formula, symmetry, case, theory, density [g/cm³], cohesive energy [eV/atom], states at Fermi level [per eV per atom]
MgRu5, Pbcm, no spin, r²SCAN, 9.86, 5.50, 0.76